Simulation summary

ωB97M-V//ωB97X-D3(BJ) gives the gas-phase dissociation Hf(NEt2)3⁺ (rearranged) → Hf(NEt2)2 + NEt2⁺ (rearranged) (remark: not checked against measurements) an energy change on dissociation at 0 K of 4.36 eV.
ωB97M-V//ωB97X-D3(BJ) predicts that the gas-phase dissociation Zr(OtBu)⁺ → Zr + OtBu⁺ (rearranged) (remark: not checked against measurements; an atom's spin-orbit lowering may be too small) has an energy change on dissociation at 0 K of 4.85 eV.
ωB97M-V//ωB97X-D3(BJ) predicts that the dissociation of rearranged CoO(OH)2⁺ into Co(OH)2 and O⁺ in the gas phase (remark: not checked against measurements; unsure, as CCSD(T) disagrees; spin-contaminated) has an energy change on dissociation at 0 K of 6.29 eV.
ωB97M-V//ωB97X-D3(BJ) predicts that the gas-phase dissociation AlMe2(vinyl)⁺ → AlMe(vinyl)⁺ + CH3 (remark: not checked against measurements) has an energy change on dissociation at 0 K of 0.88 eV.
ωB97M-V//ωB97X-D3(BJ) predicts that the gas-phase fragmentation pathway [ZrBr]⁻ → [Br]⁻ + Zr (remark: not checked against measurements; an atom's spin-orbit lowering may be too small) has an energy change on dissociation at 0 K of 1.86 eV.
ωB97M-V//ωB97X-D3(BJ) predicts that the reaction NbF⁺(g) → Nb(g) + F⁺(g) (remark: not checked against measurements) has an energy change on dissociation at 0 K of 16.10 eV.
ωB97M-V//ωB97X-D3(BJ) predicts that the gas-phase dissociation SiF3(O2CH)⁻ → SiF2(O2CH)⁻ (rearranged) + F (remark: not checked against measurements) has an energy change on dissociation at 0 K of 4.62 eV.
ωB97M-V//ωB97X-D3(BJ) gives the gas-phase dissociation Mo(C4H6)(CO)3⁺ → Mo(CO)3⁺ + 1,3-C4H6 (ligand: butadiene) (remark: not checked against measurements; far from the other functionals) an energy change on dissociation at 0 K of 2.86 eV.